gaseous Co(acac)2, acac: acetylacetonate by ωB97M-V//PBE0-D3(BJ) -> energy of the doublet relative to the quartet 42.2 kJ/mol
gaseous Co(iPr-amd)2, iPr-amd: N,N'-diisopropylacetamidinato by PBE0-D3(BJ) -> energy of the doublet relative to the quartet 60.4 kJ/mol
gaseous Co(OSi(OH)3)Cp by r²SCAN-D4//ωB97X-D3(BJ) -> energy of the doublet relative to the quartet -0.1 kJ/mol